Calculated properties

Calculations on Pd4CaSr2Sb3 (#21) with GGA-PBEsol yield an electronic density of states near the Fermi level (within about 0.4 eV) of 0.455 states/eV per atom.
With GGA-PBEsol, we obtain for Pt3WRe2Hf6 (#65) an electronic density of states near the Fermi level (within about 0.4 eV) of 0.534 states/eV per atom, a Voigt–Reuss–Hill shear modulus of 81.16 GPa, a VRH-averaged elastic modulus E of 215.2 GPa, an ω_max(Γ) of the simulation cell of 193.3 cm-1, a Hf2RePt–Hf2WPt mixing energy (P4/mmm endmembers as reference) of -2.634 meV atom⁻¹ and a ν_VRH of 0.326.
Calculations on the point defect V(Au)^{0} in Au6BaSi8 (#148) (30 atoms/cell) with GGA-PBEsol yield an electronic density of states near the Fermi level (within about 0.4 eV) of 0.367 states/eV per atom.
Calculations on the point defect Mn(Ti) in CoTiSi (#189) (1 of 9 replaced) with HSE yield an electronic density of states near the Fermi level (within about 0.4 eV) of 0.327 states/eV per atom, a spin polarization ratio near the Fermi energy of 3.74 %, a net spin magnetization integrated over the cell of 13.41 μ_B and a maximum atom-resolved spin moment of 3.857 μ_B.
Calculations on a neutral V vacancy (site 9 of 9) in V9S8 (P1) (34-atom cell) with DFT-LDA (remark: doubtful: the average over energy may be far from the value at the Fermi level itself, and can even change the other way) yield an electronic density of states near the Fermi level (within about 0.4 eV) of 0.688 states/eV per atom.
With BLYP, we obtain for the point defect Sr(i)^{0} in Sr8Sb5S (#82) (28 atoms/cell) an electronic density of states near the Fermi level (within about 0.4 eV) of 0.009 states/eV per atom.
With HSE, we obtain for Al2Pt7CaSr2 (#166) an electronic density of states near the Fermi level (within about 0.4 eV) of 0.276 states/eV per atom.
Calculations on the point defect V(Fe)^{0} in GaFeMn2C (#123) (30 atoms/cell) with r²SCAN+rVV10 yield an electronic density of states near the Fermi level (within about 0.4 eV) of 0.454 states/eV per atom, a spin polarization ratio near the Fermi energy of -25.83 %, a net spin magnetization integrated over the cell of 48.3 μ_B and a maximum atom-resolved spin moment of 3.192 μ_B.
Calculations on Hf substituting for Ta (next to 8 Ta) in Ta7Mo (Cmmm) (14.3% Hf) with mBEEF yield an electronic density of states near the Fermi level (within about 0.4 eV) of 1.206 states/eV per atom.
Calculations on the point defect Re(Mn) in Ni5MnSb (#123) (1 of 4 replaced) with GGA-PBEsol yield an electronic density of states near the Fermi level (within about 0.4 eV) of 0.831 states/eV per atom, a spin polarization ratio near the Fermi energy of 10.96 %, a net spin magnetization integrated over the cell of 14.27 μ_B and a maximum atom-resolved spin moment of 3.285 μ_B.
With r²SCAN, we obtain for the point defect V(Mo)^{0} (site 1 of 5) in Mo14WTa (#123) (32 atoms/cell) an electronic density of states near the Fermi level (within about 0.4 eV) of 0.571 states/eV per atom.
With DFT-LDA, we obtain for the point defect S(P) (8-fold site) in ZrNiP2 (#129) (1 of 16 replaced) an electronic density of states near the Fermi level (within about 0.4 eV) of 0.496 states/eV per atom.
With vdW-DF-cx, we obtain for Se substituting for As in Cu3AsS4 (I-42m) (1 in 4) an electronic density of states near the Fermi level (within about 0.4 eV) of 0.295 states/eV per atom.
Calculations on the point defect Ga(Al) in purple plague (AuAl2) (1 of 16 replaced) with DFT-LDA yield an electronic density of states near the Fermi level (within about 0.4 eV) of 0.291 states/eV per atom.
Calculations on the point defect Zr(La) in Rh5LaSrAs2 (#123) (1 of 4 replaced) with GGA-PBEsol yield an electronic density of states near the Fermi level (within about 0.4 eV) of 0.503 states/eV per atom.
With GGA-PBEsol, we obtain for the point defect V(Ga)^{0} in GaNi4Zr (#216) (24 atoms/cell) an electronic density of states near the Fermi level (within about 0.4 eV) of 0.822 states/eV per atom.
With r²SCAN, we obtain for the point defect Ag(Pd) (next to 12 Pd) in Pd4W (#166) (1 of 28 replaced) an electronic density of states near the Fermi level (within about 0.4 eV) of 0.997 states/eV per atom.
With GGA-PBEsol, we obtain for the point defect Se(S) (site 2 of 3) in Ag2GeSbS4 (#31) (1 of 16 replaced) (remark: doubtful: it relaxed to a cell whose proportions differ from the given one's by over 8%) an electronic density of states near the Fermi level (within about 0.4 eV) of 0.202 states/eV per atom.
Calculations on the point defect In(Al) in G-phase Al12Mn (1 of 24 replaced) with DFT-LDA yield an electronic density of states near the Fermi level (within about 0.4 eV) of 0.315 states/eV per atom.
With GGA-PBEsol, we obtain for a neutral Al-on-Pt antisite in CaPtPdAl2 (P4/nmm) (40-atom cell) an electronic density of states near the Fermi level (within about 0.4 eV) of 0.489 states/eV per atom.
Calculations on ordered ScTe0.75S2.25 (#8) with DFT-LDA yield an electronic density of states near the Fermi level (within about 0.4 eV) of 0.199 states/eV per atom.
With HSE03, we obtain for CuLaMg4 (#189) an electronic density of states near the Fermi level (within about 0.4 eV) of 0.541 states/eV per atom.
With GGA-PBEsol, we obtain for a neutral V-on-Ti antisite in Hf3TiVN5 (R3m) (40-atom cell) (remark: doubtful: the cells may differ in a second way, such as a distortion that only some of them made, so their differences needn't come from the stated change) an electronic density of states near the Fermi level (within about 0.4 eV) of 0.400 states/eV per atom.
Calculations on the point defect V(Hf)^{0} in ZrHfAsP (#187) (32 atoms/cell) with r²SCAN+SOC yield an electronic density of states near the Fermi level (within about 0.4 eV) of 0.350 states/eV per atom.